Computed values

[r2SCAN+rVV10] Cs2SrCdI6(100) surface [No. 87]: E_surf = 0.2 J m-2
[r2SCAN+rVV10] HgCdSe2 [I-42d], (110) surface: E_surf = 0.4 J m-2